[the RPA on the spins' coupling (on r²SCAN+U's orbitals)] pyrochlore Lu2V2O7 (remark: too small to rank the orders): RPA ferromagnetic stabilization energy = 4 meV per magnetic atom
[HSE06 hybrid DFT] CdGaSbTe [#160]: cell volume per atom = 31.9 Å³/atom
[r²SCAN+rVV10] (11-1)-oriented Sb3Se4 surface [#12]: surface energy γ = 0.22 J m⁻²
[r2SCAN meta-GGA] KAg9Al2 [#141]: magnetization M = 0.00 μB per atom
[HSE06 hybrid DFT] ZrP2Se6 [#84]: theoretical band gap Eg = 1.74 eV
[r²SCANh] LiSb3O4Cl2 [#38]: formation energy from the elements = -1.47 eV per atom
[r²SCANh] KCuZnTe2 [I-4m2]: formation energy from the elements = -0.69 eV per atom
[r²SCAN+U] K4MnF6 [R-3c], (11-20) surface: surface energy γ = 0.31 J m⁻²
[r2SCAN meta-GGA] ZrTaN3 [#62]: magnetization M = 0.00 μB per atom
[r2SCAN meta-GGA] Fe5Sn7 [I4mm]: modulus of elasticity in shear = 39 GPa, E = 98 GPa
[HSE06 hybrid DFT] Rb2Te2 [P-62m]: theoretical Eg (direct) = 1.75 eV
[r2SCAN meta-GGA] Co2N [#58]: formation energy from the elements = 0.19 eV per atom
[r2SCAN meta-GGA] Fe3Pd4Cu [P4/mmm] (remark: the magnetic order is undecided): largest atom-resolved magnetic moment = 3.31 μ_B, μ0M = 1.15 T, absolute value of the spin polarization at EF = 57 %, lowest energy among non-FM spin configurations, referenced to FM = 4 meV per magnetic atom
[r2SCAN meta-GGA] Ag2MnSiSe4 [#31]: bulk elastic modulus = 51 GPa
[r2SCAN meta-GGA] Pr4CoSn8 [Pmm2] (remark: 4f moments left out): magnetization M = 0.00 μB per atom
[spin-polarised G0W0 from HSE06] Ca2VO3 [P-3m1]: height of the lowest empty d state above the conduction band bottom from one-shot GW on top of HSE06 = 0.00 eV
[r2SCAN meta-GGA] Y2ZrN3 [#12]: bulk elastic modulus = 200 GPa
[GW (G0W0 from HSE06)] Ta3NbV4O20 [Pm]: theoretical band gap Eg = 4.15 eV
[HSE06 hybrid DFT] Sr3Sc4O9 [#155]: theoretical Eg (direct) = 5.13 eV
[r2SCAN meta-GGA] Y2SiTe [I41/amd]: magnetization M = 0.00 μB per atom
[HSE06 hybrid DFT] KSrCeSbO6 [#216]: theoretical Eg (direct) = 3.99 eV
[r2SCAN meta-GGA] MgGa2GeN4 [I-42m], (102) surface: surface energy γ = 2.03 J m⁻²
[r²SCAN+U] Y2MnFeO6 [#14]: stabilisation energy of the lowest-energy order found (collinear or non-collinear) with respect to the candidate's own magnetic order = 0.0 meV per magnetic atom, noncollinear stabilization energy with the crystal structure held fixed = 0.0 meV per magnetic atom, E(lowest collinear) − E(noncollinear) = 0.0 meV per magnetic atom, noncoplanar energy gain ΔE vs. the lowest collinear or coplanar spin arrangement = 0.0 meV per magnetic atom, energy of the FM state above the lowest magnetic order (collinear or noncollinear) = 80 meV per magnetic atom, magnetisation with non-collinear order allowed = 0.00 T
[r2SCAN meta-GGA] MnOs3 [P63/mmc]: mass per unit volume = 19.13 g cm⁻³, formation energy with respect to competing phases = 91 meV/atom, cohesion energy = 6.86 eV per atom, N(EF) = 0.95 per eV per atom
[r2SCAN meta-GGA] MnCoCuGe2 [#51]: mass per unit volume = 7.94 g cm⁻³, formation energy with respect to competing phases = 60 meV/atom, cohesion energy = 4.01 eV per atom, N(EF) = 0.39 per eV per atom
[HSE06 hybrid DFT] SrGa12O19 [#186]: theoretical band gap Eg = 3.98 eV
[HSE06 hybrid DFT] Mg2GeSiN4 [Pc]: theoretical band gap Eg = 4.93 eV
[r2SCAN meta-GGA] Ni4Rh [I4/mmm]: r2SCAN saturation magnetization μ_0M_s = 0.82 T, self-consistent r2SCAN anisotropy field = 5.4 T, theoretical limit of the maximum energy product (self-consistent r2SCAN) = 135 kJ/m³, κ (magnetic hardness, r2SCAN, self-consistent) = 1.82
[DFT (HSE06)] thortveitite-type Mn2V2O7: bandgap of the HSE06 calculation used as input to G0W0 = 2.17 eV
[r²SCAN+rVV10] RbAuTe [#51]: magnetization M = 0.00 μB per atom
[r2SCAN meta-GGA] (100)-oriented TaNbTc2 surface [#225]: work function = 3.19 eV
[G0W0 from HSE06] V2Si2O7 [P-1]: minimum spin-conserving direct band gap (HSE06+G0W0) = 4.24 eV, exchange splitting of the conduction band minimum from G0W0 on top of HSE06 = 0.00 eV, G0W0 quasiparticle band gap with an HSE06 starting point = 4.23 eV, exchange splitting of the valence band maximum from G0W0 on top of HSE06 = 0.00 eV